First-principles data

monoclinic S8SnTi2Zr (P2/m) / rVV10 (remark: without LO-TO splitting) / ω_max(Γ): 352 cm⁻¹
tetragonal AuBaP (I41md) / r²SCAN (remark: without LO-TO splitting) / ω_max(Γ): 271 cm⁻¹
CuAlCOCl4 (P-1) / r2SCAN+D3(BJ) (remark: doubtful: the cell may not be fully relaxed; without LO-TO splitting) / ω_max(Γ): 2162 cm⁻¹
Ba2AuAs (R-3m) / GGA-PBEsol (remark: without LO-TO splitting) / ω_max(Γ): 121 cm⁻¹
tetragonal BrFRb (I4/mmm), in the unit cell of RbIF / HSE (remark: without LO-TO splitting) / ω_max(Γ): 284 cm⁻¹
tetragonal Cu5SbZr (P4/mmm) / PET-MAD-S 1.6 (machine-learned potential) (remark: doubtful: it relaxed to a cell whose proportions differ from the given one's by over 8%; without LO-TO splitting) / ω_max(Γ): 233 cm⁻¹
monoclinic Pt2Se5TeTi (Cm), at 1.5 gigapascals / r2SCAN+D3(BJ) (remark: without LO-TO splitting) / ω_max(Γ): 313 cm⁻¹
orthorhombic HgTe2Zn (Pmn21), at 1 gigapascals / PET-OMat-S (machine-learned potential) (remark: without LO-TO splitting) / ω_max(Γ): 175 cm⁻¹
Cd3N2 (C2/m), on the lattice of Ca3N2 / PET-MAD-S 1.6 (machine-learned potential) (remark: without LO-TO splitting) / ω_max(Γ): 597 cm⁻¹
Zn2SiO4 (I-42d), at 9 GPa / r²SCAN (remark: without LO-TO splitting) / ω_max(Γ): 974 cm⁻¹
orthorhombic lutetium orthoniobate (Cmc21) / MACE-MPA-0 (machine-learned potential) (remark: without LO-TO splitting) / ω_max(Γ): 894 cm⁻¹
tetragonal Cl5ORb2W (I4mm), ε = +1.5% along [001], all other strain components zero / PET-OMat-S (machine-learned potential) (remark: without LO-TO splitting) / ω_max(Γ): 875 cm⁻¹
hexagonal CaH6LuNa (P-6), at 2.5 gigapascals / PET-OMat-S (machine-learned potential) (remark: without LO-TO splitting) / ω_max(Γ): 1260 cm⁻¹
orthorhombic Ca4OS3 (Pmn21) / HSE (remark: without LO-TO splitting) / ω_max(Γ): 378 cm⁻¹
orthorhombic CN3Zr4 (Amm2) / SevenNet-l3i5 (machine-learned potential) (remark: without LO-TO splitting) / ω_max(Γ): 666 cm⁻¹
cubic HfIrMnRh (F-43m) / HSE (remark: without LO-TO splitting) / ω_max(Γ): 219 cm⁻¹
CsMgAuTe2 (Cmme) / PET-OMat-S (machine-learned potential) (remark: without LO-TO splitting) / ω_max(Γ): 269 cm⁻¹
LuSb2O4Cl (P4/mmm) / GGA-PBEsol (remark: without LO-TO splitting) / ω_max(Γ): 560 cm⁻¹
hexagonal B6Mo2Sc (P6/mmm) / GGA-PBEsol (remark: without LO-TO splitting) / ω_max(Γ): 859 cm⁻¹
Cd3Hg2STe4 (R3m) / r²SCAN (remark: without LO-TO splitting) / ω_max(Γ): 245 cm⁻¹
trigonal BeCd2Hg3Te6 (P3m1) / r²SCAN (remark: without LO-TO splitting) / ω_max(Γ): 459 cm⁻¹
cubic PdPtTi6 (Pm-3) / EAM (force field) (remark: without LO-TO splitting) / ω_max(Γ): 410 cm⁻¹
tetragonal Se2Te3Zn5 (I-4m2) / PET-OMAD-S (machine-learned potential) (remark: without LO-TO splitting) / ω_max(Γ): 215 cm⁻¹
trigonal Mo3Nb4Ti2 (P-3m1) / GGA-PBEsol (remark: without LO-TO splitting) / ω_max(Γ): 250 cm⁻¹